First-principles data

| crystal | system | functional | remark | result |
|---|---|---|---|---|
| C dangling bond (backed by three C, a C on a Si site of the top layer) with added SH near the interface of SiO2 on the polar faces of 4H-SiC (model 4) | d = 1.1 Å into 4H-SiC, interface 1: SiO2/Si-face 4H-SiC(0001) | HISS | one site in one model; the site was built around H, so may be tight; a lower structure may be missing; its depth differs with its charge; not checked against measurements | passivation reaction energy (negative if exothermic) exchanging atoms with orthorhombic S8 and H2 molecules (Fermi level at mid-gap of 4H-SiC) -0.57 eV; passivation ΔE (exothermic negative) for reaction with H2S giving off 1/2 H2, Fermi level at gap center of 4H-SiC -0.07 eV |
| Si dangling bond (backed by two O and one Si) with added SH near the interface of SiO2 on Si0.75Ge0.25(110) strained to Si | distance from interface 1 into the amorphous SiO2: 1.4 Å | DFT (r2SCAN) | one site in one model; the site was built around H, so may be tight; a lower structure may be missing; its depth differs with its charge; not checked against measurements | passivation reaction energy (negative if exothermic) exchanging atoms with orthorhombic S8 and H2 molecules (Fermi level at mid-gap of Si0.75Ge0.25) -1.68 eV; ΔE_r of passivation by H2S releasing 1/2 H2 (ΔE_r < 0 exothermic), E_F = midgap of Si0.75Ge0.25 -1.39 eV |
| Ga dangling bond (backed by three N) with added SH near the interface of Al2O3 on Al0.25Ga0.75N(0001) | interface 1 (Al2O3 on Ga-polar Al0.25Ga0.75N(0001)), 0.8 Å into the Al0.25Ga0.75N | hybrid DFT (HSE06) | one site in one model; the site was built around H, so may be tight; a lower structure may be missing; its depth differs with its charge; not checked against measurements | passivation reaction energy (negative if exothermic) exchanging atoms with orthorhombic S8 and H2 molecules (Fermi level at mid-gap of Al0.25Ga0.75N) 0.82 eV; ΔE_r of passivation by H2S releasing 1/2 H2 (ΔE_r < 0 exothermic), E_F = midgap of Al0.25Ga0.75N 1.25 eV |